Calculated properties

compound; symmetry; case; method; result; expt.
MgIn2N2; R-3m; interstitial Cu; the study of a defect (r2SCAN, against HSE06's band edges); "defect's formation energy in mid-gap, under the growth that favours it 1.56 eV; interstitial's formation energy in mid-gap, from its element 1.33 eV"; -
Mg2SiN4; P-4; -; r2SCAN; formation energy -0.39 eV/atom; -
Pd3Sr4Ge; Pmm2; (0 0 1) face; the study of adsorption in the RPA (on RPBE's orbitals and structures); energy of CO on one atom less that at its best other site, in the RPA 0.11 eV; -
Ti5Ge2Si2; Cmce; -; r2SCAN; formation energy -0.75 eV/atom; -
GaPt2; Pmma; (0 0 1) face; r2SCAN; surface energy 1.67 J/m2; -
BiRu2O6; P-31m; -; r2SCAN; calculated least direct gap 0.28 eV; -
WScB3; Cmcm; -; r2SCAN; "shear modulus 235 GPa; Young's modulus 543 GPa"; -
wurtzite GaN; P63mc; -; HSE06; "calculated least direct gap 3.21 eV; calculated band gap with spin-orbit coupling 3.20 eV; density 6.11 g/cm³; energy above competing phases -554 meV/atom"; band gap 3.5 eV (bulk), band gap 3.39 eV (2H, direct), density 6.15 g/cm³ (wurtzite)
GaZnAgSe3; Cm; (1 1 2) face; r2SCAN; surface energy 0.37 J/m2; -
Ta3ScN4; Pm-3m; -; r2SCAN; volume 10.7 Å³/atom; -
IrMo3Zr2; P6_3/mmc; (11-20) face; the study of adsorption in BEEF-vdW (on RPBE's structures); spread of the adsorption energy of H over BEEF-vdW's ensemble 0.07 eV; -
Gd2SBr2; R-3m; -; r2SCAN+rVV10; formation energy -2.13 eV/atom; -
hafnium tin carbide MAX phase; -; -; r2SCAN; "density 11.70 g/cm³; energy above competing phases -25 meV/atom; cohesive energy 6.77 eV/atom; states at Fermi level 0.37 per eV per atom"; density 11.8 g/cm³
ZnRh2La2; C2/c; -; r2SCAN; mean energy of a set of vacancies 1.37 eV; -
NbSi; Cmcm; (1 0 1) face; r2SCAN; surface energy 1.44 J/m2; -
Sc6As2S; C2/m; (1 0 1) face; r2SCAN; surface energy 1.10 J/m2; -
SnGaCo; F-43m; -; r2SCAN; "shear modulus 47 GPa; Young's modulus 124 GPa"; -
SnTi2O6; P-31m; B substitutional on Ti; the study of a defect (r2SCAN, against HSE06's band edges); defect's formation energy in mid-gap, under the growth that favours it 1.40 eV; -
Mg2SiSe4; Pnma; start: r²SCAN; GW (G0W0@r2SCAN); calculated band gap 3.85 eV; -
Zr2YN3; Immm; neutral N monovacancy, N-rich growth conditions; r2SCAN; formation energy 3.72 eV; -
MgBe2Se3; Cmc21; -; r2SCAN+rVV10; "density 3.93 g/cm³; energy above competing phases 39 meV/atom; cohesive energy 4.03 eV/atom"; -
NiMnAs; Pnma; (0 1 0) face, slab: large; RPBE; adsorption energy of O by RPBE -0.50 eV; -
Sn11CrPb4Te16; I4/mmm; -; r2SCAN+rVV10; "density 6.89 g/cm³; energy above competing phases 31 meV/atom; cohesive energy 3.26 eV/atom; states at Fermi level 0.12 per eV per atom"; -
boron monoselenide; C2/m; (2 0 -1) face; r2SCAN+rVV10; ionization potential 5.55 eV; -
Na2Ni(C3H2O3N3)4·6H2O; P-1; -; r2SCAN+rVV10; "density 2.03 g/cm³; energy above competing phases 39 meV/atom; cohesive energy 4.78 eV/atom"; -
Zr2TiN3; P-3m1; (10-13) surface; r2SCAN; surface energy 1.89 J/m2; -
Cd2SbI; I-42d; -; HSE06; "calculated least direct gap 1.50 eV; calculated band gap with spin-orbit coupling 1.26 eV"; -
Ca3WO6; P21/c; -; r2SCAN; "depth of the self-trapped hole's level 2.24 eV; hole self-trapping energy 0.901 eV"; -
CaBiO3; R3; -; r2SCAN; formation energy -2.01 eV/atom; -
Cr2PtO8; C2/m; -; r2SCAN+D4; bulk modulus 34 GPa; -
Nb2LaGe2; I4/mmm; -; r2SCAN; "elongation of the equilibrium shape 1; flatness of the equilibrium shape 1.24; mean surface energy of the equilibrium shape 1.606 J/m²; formation energy of a 5 nm particle -0.412 eV per atom; sphericity of the equilibrium shape 0.94"; -
AlGd3O; Pm-3m; (1 1 0) face; r2SCAN+rVV10; work function 2.83 eV; -